Q: What does r2SCAN give for Ag₃Au₃In (space group P6₃/m)?
A: The states at Fermi level with spin-orbit coupling is 0.26 per eV per atom.

Q: What does r2SCAN give for CuMg₆Pd₂ (space group P3̄m1)?
A: The volume is 17.4 Å³ per atom.